First-principles data

[r²SCAN] Nb2MoPd (P4/mmm): unscreened free-carrier plasma energy ħω_p = 5.42 eV, minimum unscreened plasma energy over polarizations = 5.08 eV, position of the lowest plasmon resonance = 11.41 eV, total solar absorptance of an opaque surface = 37 %, light transmittance τ_v of a 10 nm layer = 12 %, width of the energy range where the principal components of Re ε differ in sign = 0.00 eV
[r2SCAN+rVV10] C26H22N4O2 (P-1): average Bader charge of C = 0.19 e, average Bader charge of H = 0.13 e, average Bader charge of O = -1.24 e, average Bader charge of N = -1.31 e
[r²SCAN] La2VN2 (C2/m): vanadium electric field gradient (V_zz) = -10.6 ×10²¹ V/m², η of the EFG at V = 1, absolute value of the nuclear quadrupole coupling constant of vanadium = 13.3 MHz, V NQR frequency ν_NQR (highest line) = 2.55 MHz
[r²SCAN] YPtGa4 (Cmcm): average volume per atom = 18 Å³/atom
[r2SCAN shifted to the HSE06 gap] Cs4Sr3F10 (I4/mmm): static refractive index n(0) = 1.47, high-frequency dielectric constant = 2.17, refractive index at 589 nm = 1.48, long-wavelength Δn = 0.002, Δn at 589 nm = 0.003, Abbe coefficient = 85
[r²SCAN] FeB-type hafnium monoboride: unscreened free-carrier plasma energy ħω_p = 4.85 eV, minimum unscreened plasma energy over polarizations = 3.87 eV, position of the lowest plasmon resonance = 20.90 eV, total solar absorptance of an opaque surface = 51 %, light transmittance τ_v of a 10 nm layer = 31 %, width of the energy range where the principal components of Re ε differ in sign = 0.00 eV
[r2SCAN+rVV10 shifted to the HSE06 gap] C8H17NO8 (P-1): direct absorption onset at α = 1 μm⁻¹ = 6.25 eV, computed energy difference ΔE (absorption onset minus band gap) = 0.11 eV, direct absorption onset at α = 10 μm⁻¹ = 6.27 eV, direct optical absorption coefficient α at λ = 589 nm = 0.00 per μm, ideal solar conversion efficiency of a 0.5 micron thick PV cell without phonon-assisted absorption = 0.0 %
[r²SCAN] TiCrIr6 (P-6m2) (remark: metallic, and in good metals electrons carry most of the heat): bulk-to-shear modulus ratio = 1.71, longitudinal sound velocity v_L = 5.43 km s⁻¹, shear-wave speed c_s = 3.11 km s⁻¹, average sound velocity = 3.46 km s⁻¹, Debye temperature = 427 K, κ_ph,min = 1.1 W/m·K
[r2SCAN+U] Sr3Fe2TeO9 (P-3c1): density ρ = 5.78 g/cm^3
[r2SCAN+rVV10] KHgBrF2 (P21/m): effective mass of electrons = 0.58 mₑ
[r²SCAN] CaMg2Cu2Ge2 (R-3m): average Bader volume of Ca = 14.5 Å^3, average Bader volume of Mg = 6.5 Å^3, average Bader volume of Cu = 20.0 Å^3, average Bader volume of Ge = 31.0 Å^3
[r2SCAN+U] RbK2VF6 (P21/c): conduction-band density-of-states effective mass = 27 mₑ, electron effective density of states (Nc) at 300 K = 3.5e+21 cm^-3, gap to the next-higher conduction band in the same spin channel = 0.00 eV, energy distance to the bottom of the conduction band of opposite spin = 1.24 eV, valence band DOS mass = 27 mₑ, N_v at 300 K = 3.6e+21 cm^-3
[r²SCAN] Pt8Si (I4/mmm): stiffness matrix element C11 = 353 GPa, stiffness matrix element C12 = 202 GPa, stiffness matrix element C13 = 248 GPa, stiffness matrix element C33 = 299 GPa, stiffness matrix element C44 = 77.5 GPa, stiffness matrix element C66 = 21.4 GPa
[r2SCAN+rVV10] Cs3ScPu2Te6 (C2/m): largest local spin moment inside an integration sphere = 4.97 μ_B
[r2SCAN+rVV10] CaHf3TiSe8 (R-3m): formation energy = -1.6 eV/atom
[r2SCAN+rVV10] CuIn2Se3S (P1): copper electric field gradient (V_zz) = -2.24 ×10²¹ V/m², η of the EFG at Cu = 0.69, absolute value of the nuclear quadrupole coupling constant of copper = 11.9 MHz, Cu NQR frequency ν_NQR (highest line) = 6.42 MHz, sulfur electric field gradient (V_zz) = -8.32 ×10²¹ V/m², η of the EFG at S = 0.39
[r²SCAN] Y6ZnSi2S14 (P3): 4d orbital population per Y atom (occupied states) = 1.7, 3d orbital population per Zn atom (occupied states) = 10, zinc 3d band centre (filled states only, valence band top at zero) = -6.05 eV, 3p orbital population per Si atom (occupied states) = 2.2, 3p orbital population per S atom (occupied states) = 4.8, sulfur 3p band centre (filled states only, valence band top at zero) = -2.22 eV
[r2SCAN+rVV10 shifted to the HSE06 gap] PtSnSe4 (P2/m): static refractive index n(0) = 3.67, high-frequency dielectric constant = 13.5, refractive index at 589 nm = 4.40, long-wavelength Δn = 0.210, Δn at 589 nm = 0.662, direct absorption onset at α = 1 μm⁻¹ = 1.29 eV
[r²SCAN] Zr5BN4 (I4/m): CIELAB lightness L* = 64, a* value = 9, CIE 1976 b* coordinate = 7, metric chroma C*_ab = 11
[r²SCAN] Ba2LaF7 (P21/c): electron effective mass along [100] = 8.3 mₑ
[r2SCAN+rVV10] C2H6AlCl3Te (Pbcm): computed energy band gap = 4.2 eV
[r²SCAN] MgHg(SeO4)2 (C2/m): magnesium electric field gradient (V_zz) = -0.98 ×10²¹ V/m², η of the EFG at Mg = 0.35, absolute value of the nuclear quadrupole coupling constant of magnesium = 4.72 MHz, Mg NQR frequency ν_NQR (highest line) = 1.38 MHz, selenium electric field gradient (V_zz) = 2.16 ×10²¹ V/m², η of the EFG at Se = 0.52
[r2SCAN+rVV10] Ba2AgO2Cl (R-3m): 3p orbital population per Cl atom (occupied states) = 5.8, chlorine 3p band centre (filled states only, valence band top at zero) = -3.13 eV
[r²SCAN] MgCrFe2B4 (Pmmm): average volume per atom = 9 Å³/atom